Sc5Ti3N8 in R-3m by DFT (r2SCAN) -> mean atomic volume 10.5 Å³ per atom